Calculated properties

compound & system & functional & remark & molecular adsorption energy, E(surface + molecule) − E(surface) − E(molecule) [eV] \\
\hline
bare Ru(0001) surface & (cyclopentadienyl)tris(dimethylamido)hafnium adsorbed on a full inhibitor layer of benzenethiol (bound by PhSH → C6H5S* + ½ H2; 1.9 per nm²), less one molecule per cell,, 1.57 nm² cell & optB88-vdW//r2SCAN+rVV10 & not checked against measurements; the inhibitors move aside, over an unknown barrier & -1.54 \\
clean (100) surface of TiN & H2 adsorbed on a full inhibitor layer of CF3COOH (bound by CF3COOH → C2O2F3* + ½ H2; 5.6 per nm²), 1.78 nm² cell & r2SCAN+rVV10 & this method missed its lab check on layers' densities and losses & -0.03 \\
bare W(110) surface & MoOF4 adsorbed on a full inhibitor layer of butanethiol (bound by BuSH → C4H9S* + ½ H2; 6.1 per nm²), less one molecule per cell,, 1.48 nm² cell & r2SCAN+rVV10 & not checked against measurements; it binds more strongly between the inhibitors; the adsorbed precursor is ionized, so this holds only at about one per cell; the reference layer relaxed to a lower form & -1.77 \\
Cl(0.5 ML, fourfold hollow)/Cu(100) in a c(2×2) structure & RuO4 adsorbed, 1.01 nm² cell & optB88-vdW//r2SCAN+rVV10 & not checked against measurements & -0.37 \\
amorphous HfO2 with 6.7 OH per nm² & diethylzinc adsorbed on a full inhibitor layer of (dimethylamino)trimethylsilane (bound by SiMe3(NMe2) + H* → SiC3H9* + C2H7N; 2.5 per nm²), 1.19 nm² cell & ωB97M-V//r2SCAN+rVV10 & not checked against measurements; one patch of a glass that a learned potential made & -0.68 \\
amorphous Al$_2$O$_3$ film surface with an areal OH density of 7.2/nm² & MoCl5 adsorbed on a full inhibitor layer of phenylphosphonic acid (bound by PhPO3H2 + OH* → PC6H6O3* + H2O; 3.6 per nm²), less one molecule per cell,, 1.11 nm² cell & rev-vdW-DF2//r2SCAN+rVV10 & not checked against measurements; one patch of a glass that a learned potential made; the reference layer relaxed to a lower form; the slab has a lower form & -0.86 \\
amorphous MoO3 with 4.1 OH per nm² (a model of molybdenum's native oxide) & H2O adsorbed on a full inhibitor layer of pyridine (bound by pyridine → C5H4N* + H*; 2.0 per nm²), 1.46 nm² cell & optB88-vdW//r2SCAN+rVV10 & r2SCAN+rVV10 missed its lab check on layers' densities and losses; a structure isn't fully relaxed; its electronic state is in doubt; one patch of a glass that a learned potential made & -0.52 \\
amorphous SiO$_2$ film surface with an areal OH density of 4.1/nm² & bis(ethylcyclopentadienyl)ruthenium adsorbed on a full inhibitor layer of (tert-butyl)(dimethylamino)dimethylsilane (bound by SiMe2(tBu)(NMe2) + H* → SiC6H15* + C2H7N; 2.1 per nm²), 1.45 nm² cell & rev-vdW-DF2//r2SCAN+rVV10 & not checked against measurements; one patch of a glass that a learned potential made; the slab has a lower form & -0.77 \\
Si(100)-(2×1), with one OH and one H on each dimer, and every OH on the same side of the row & tricarbonyl(trimethylenemethane)ruthenium adsorbed on a full inhibitor layer of (dimethylamino)trimethylsilane (bound by SiMe3(NMe2) + H* → SiC3H9* + C2H7N; 3.4 per nm²), 1.18 nm² cell & HSE06-D3(BJ)//r2SCAN+rVV10 & not checked against measurements & -0.42 \\
amorphous Si3N4 with 4.3 NH2 and 4.3 NH per nm² & bis(N,N'-diisopropylacetamidinato)cobalt adsorbed, 2.33 nm² cell & ωB97M-V//r2SCAN+rVV10 & not checked against measurements; one patch of a glass that a learned potential made; the slab has a lower form & -1.40 \\
bare Mo(110) surface & H2 adsorbed on a full inhibitor layer of pyridine (bound by pyridine → C5H4N* + ½ H2; 4.6 per nm²), 1.54 nm² cell & RPBE//r2SCAN+rVV10 & r2SCAN+rVV10 missed its lab check on layers' densities and losses & 0.06 \\
bare Rh(111) & bis(ethylcyclopentadienyl)ruthenium adsorbed on a full inhibitor layer of aniline (bound by aniline → C6H6N* + ½ H2; 3.0 per nm²), 0.99 nm² cell & rev-vdW-DF2//r2SCAN+rVV10 & not checked against measurements; crowded by its periodic images; its electronic state is in doubt; r2SCAN+rVV10's magnetism here may be an artefact & -1.07 \\
wurtzite-phase ZnO(0001) hydroxylated to a coverage of 5.6 bridge-bonded OH per nm² & MoO2Cl2 adsorbed on a full inhibitor layer of butanethiol (bound by BuSH + OH* → C4H9S* + H2O; 5.5 per nm²), less one molecule per cell,, 1.44 nm² cell & optB88-vdW//r2SCAN+rVV10 & not checked against measurements; it binds more strongly between the inhibitors; the polar slab has an unscreened field & -0.50 \\